crystal	system	theory	remark	result
decomposition of surface-bound OH to H* and O* on Si-terminated C54 TiSi2 (111)	-	RPBE//rev-vdW-DF2	not checked against measurements	reaction energy (each species adsorbed separately) -0.43 eV
Si0.5Ge0.5(100)-2×1 with one Cl saturating the dangling bond of each dimer atom	etch step (*Ge)(*Si)(*SiCl)GeCl + HCl(g) → (*Ge)(*SiCl)GeCl2 + *SiH (HCl breaking the Ge-Si back bond), at the Ge that starts bonded to Cl at 2.16, Si at 2.41, Si at 2.47 and Ge at 2.44 Å, whose 2.41 Å bond breaks, 1.22 nm² cell	r²SCAN+rVV10	not checked against measurements; one random arrangement of the alloy; other bonds change too; the product probably lies well above its usual form	reaction energy (from the separated reactants to the product) 0.86 eV
Mo(C2H5)I3(ads) → MoI3(ads) + C2H5(ads) on Mo(110)	-	r²SCAN+rVV10//rev-vdW-DF2	this method puts whole depositions too far uphill; a bond is so stretched that an adsorbate may be little more than its pieces	reaction energy (each species adsorbed separately) -0.51 eV
amorphous TiO2 with 4.1 OH/nm²	reaction O-H* + MoO2(acac)2 → O-MoO(OH)(acac)2* (MoO2(acac)2 = bis(acetylacetonato)dioxomolybdenum), lateral cell area: 1.46 nm²	rev-vdW-DF2//r²SCAN+rVV10	not checked against measurements; one patch of a glass that a learned potential made	reaction energy (from the separated reactants to the adsorbed products) -0.96 eV
the reaction C2H2* → 2 CH* on Al-terminated Al3Ti(110)	-	r²SCAN+rVV10//rev-vdW-DF2	not checked against measurements	reaction energy (each species adsorbed separately) 0.13 eV
β-Si3N4(0001), surface coverage 6.0 NH2 nm⁻² and 6.0 NH nm⁻²	reaction N-H* + N-SiH2(NEt2)* → (N)2SiH2* + HNEt2 (later ligand exchange; following N-H* + SiH2(NEt2)2 → N-SiH2(NEt2)* + HNEt2; the grafted Si is bonded to one NH of the surface), 1.50 nm² slab cell	rev-vdW-DF2//r²SCAN+rVV10	not checked against measurements	reaction energy (to the separated products) 0.65 eV; reaction energy (to the adsorbed products, before desorption) 0.31 eV; desorption energy of the gaseous product 0.34 eV
amorphous Si2N2O with 1.7 NH2, 3.4 OH and 3.4 NH per nm²	reaction NH2* + BuSH → SBu* + NH3 (BuSH = butanethiol), 1.18 nm² cell	HSE06-D3(BJ)//r²SCAN+rVV10	not checked against measurements; its edge-sharing tetrahedra may be unusually reactive; one patch of a glass that a learned potential made; the gaseous product is hardly bound there; the slab has a lower form	reaction energy (from the separated reactants to the adsorbed products) -0.44 eV
hydrogenated amorphous silicon carbonitride (a-SiCN:H, 21 at.% H, Si46N32C26H28 cell)	reaction Si-N + HF → Si-F + H-N of one molecule with one Si-N bond, for one 1.77 Å bond between the attacked Si (bound to 1 H, 3 N) and the leaving N (bound to 3 Si, at 113° and 116° to the bond), selected for a low-energy transition state	PBE0-D3(BJ) on r²SCAN+rVV10 geometries	the same calculation in r2SCAN+rVV10 missed its lab check on reaction energies; the glass is a bond-switching model; this glass's gap and easiest reactions may be those of defects	reaction energy (from the free gas and the empty glass, negative if favourable) -1.30 eV
otherwise clean GaAs(001)-c(4×4)α	reaction H* + H* → H2(g) (recombinative desorption) at the two atoms of one dimer (Ga-H and As-H), middle dimer in its block, cell area 1.28 nm²	HSE06-D3(BJ)//r²SCAN+rVV10	not checked against measurements; the surface rearranged as it relaxed	reaction energy (to the separated products) 0.12 eV; reaction energy (to the adsorbed products, before desorption) 0.03 eV; desorption energy of the gaseous product 0.09 eV
amorphous SiO2 with 4.1 OH/nm²	reaction O-H* + Ru(C6H6)(chd) → O-Ru(C6H6)(chd·H)* (Ru(C6H6)(chd) = (benzene)(1,3-cyclohexadiene)ruthenium), lateral cell area: 1.45 nm²	r²SCAN+rVV10	not checked against measurements; one patch of a glass that a learned potential made; the slab has a lower form	reaction energy (from the separated reactants to the adsorbed products) -1.37 eV
*SiHF2 → *SiHF + *F over W(110)	-	RPBE//rev-vdW-DF2	not checked against measurements	reaction energy (each species adsorbed separately) -0.04 eV
clean Ru(0001)	reaction Ru(tmm)(CO)3 → Ru(tmm)(CO)2* + CO* (Ru(tmm)(CO)3 = tricarbonyl(trimethylenemethane)ruthenium) at a full inhibitor layer of pentanenitrile (bound by BuCN → C5H8N* + ½ H2; 2.5 per nm²), lateral cell area: 1.57 nm²	r²SCAN+rVV10	not checked against measurements; the inhibitors move aside, over an unknown barrier	reaction energy (from the separated reactants to the adsorbed products) -1.03 eV
the reaction SiI2OCH3* → CH3O* + SiI2* on Si-terminated TaSi2(10-12)	-	optB88-vdW//rev-vdW-DF2	not checked against measurements	reaction energy (each species adsorbed separately) 0.07 eV
clean (100) surface of TiN	reaction phenol → OPh* + H* (by O-H scission, with the H going to the surface's N), lateral cell area: 1.16 nm²	r²SCAN+rVV10	not checked against measurements	reaction energy (from the separated reactants to the adsorbed products) -1.43 eV
the reaction Mo(HN(CH3)2)(NH2)* → Mo(NH2)* + HN(CH3)2* on Mo/N-terminated β-Mo2N(001)	-	rev-vdW-DF2	this method puts whole depositions too far uphill	reaction energy (each species adsorbed separately) 0.08 eV
amorphous Al2O3 with 7.2 OH per nm²	reaction [C6H5S]* + MoO2Cl2 → Cl* + [C6H5S]MoO2Cl at a full inhibitor layer of benzenethiol (bound by PhSH + OH* → C6H5S* + H2O; 2.7 per nm²), less one molecule per cell,, 1.11 nm² cell	rev-vdW-DF2//r²SCAN+rVV10	not checked against measurements; one patch of a glass that a learned potential made; the slab has a lower form	reaction energy (from the separated reactants to the adsorbed products) -0.94 eV; reaction energy (from the separated reactants to the separated products) -0.24 eV
CH3(a) → CH2(a) + H(a) on Al3Sc(111)-Al/Sc	-	r²SCAN+rVV10//rev-vdW-DF2	not checked against measurements	reaction energy (each species adsorbed separately) -0.38 eV
the reaction cyclo[C(CHCH3)CCHCHCH]* → cyclo[C(CCH3)CCHCHCH]* + H* on Ni/Si-terminated NiSi(111)	-	r²SCAN+rVV10//rev-vdW-DF2	not checked against measurements	reaction energy (each species adsorbed separately) 0.21 eV
reaction acac* → CH3C(O)CHC(CH2)O* + H* on Si-terminated PtSi(011) (axes b < a < c)	acac: acetylacetonate	rev-vdW-DF2	not checked against measurements	reaction energy (each species adsorbed separately) -0.62 eV
reaction Al(CH3CH(CH2)CH3)(Cp)* → Al(CH3CH(CH2)CH3)* + (Cp)* on Al-terminated γ-TiAl(110)	-	RPBE//rev-vdW-DF2	this method puts whole depositions too far uphill	reaction energy (each species adsorbed separately) -0.46 eV
*SiH3SiH2SiH2 → *SiH2SiH2 + *SiH3 on the Si-terminated (112) facet of tetragonal-phase WSi2	-	optB88-vdW//rev-vdW-DF2	not checked against measurements	reaction energy (each species adsorbed separately) -0.90 eV
Ir(111) with 3.9 Br per nm² on its terrace	etch step *IrBr2 + *Br → IrBr3(g) (the Ir is an adatom, and takes Br from the terrace), 1.02 nm² cell	r²SCAN+rVV10	not checked against measurements; the open-shell product is less sure	reaction energy (to the separated products) 4.97 eV; desorption energy of the gaseous product 4.90 eV
Si(100)-(2×1) surface with one NH2 and one H per dimer and all NH2 groups aligned on one side of the row	reaction N-H* + SiMe3(NMe2) → N-SiMe3* + HNMe2 (SiMe3(NMe2) = (dimethylamino)trimethylsilane), lateral cell area: 1.18 nm²	optB88-vdW//r²SCAN+rVV10	not checked against measurements	reaction energy (from the separated reactants to the adsorbed products) -0.90 eV; reaction energy (from the separated reactants to the separated products) -0.40 eV; desorption energy of the gaseous product 0.51 eV
amorphous HfO2 with 6.7 OH/nm²	reaction O-H* + MoCl5 → O-MoCl4* + HCl at a full inhibitor layer of butylphosphonic acid (bound by BuPO3H2 + OH* → PC4H10O3* + H2O; 3.3 per nm²), lateral cell area: 1.19 nm²	r²SCAN+rVV10	not checked against measurements; one patch of a glass that a learned potential made; the separated products may be too high	reaction energy (from the separated reactants to the separated products) -0.80 eV